First-principles data

DFT (r2SCAN) gives the oxygen vacancy with an added fluorine atom near the interface of monoclinic HfO2(001) deposited on amorphous SiO2 (at a depth of 5.9 Å in monoclinic HfO2 from interface 1) (remark: one site in one model; shallow levels aren't counted) a stable charge across the gap of monoclinic HfO2 of 1 e.